Task: estimate the SOGGA11 result for half-Heusler TiPtGe in #216 (-1% [001] uniaxial strain).
Answer: volume 17.8 Å³/atom

Task: estimate the HSE06 result for IrGe<sub>2</sub> in #58 (remark: without LO-TO splitting).
Answer: highest zone-center phonon frequency 277 cm-1

Task: estimate the PBEsol result for Sr<sub>2</sub>GaNbO<sub>6</sub> in #87 (remark: without LO-TO splitting).
Answer: highest zone-center phonon frequency 817 cm-1

Q: What does r²SCAN give for Ni<sub>3</sub>Sn<sub>4</sub> in #12 (external pressure of 5 GPa) (remark: without LO-TO splitting)?
A: The highest zone-center phonon frequency is 262 cm-1.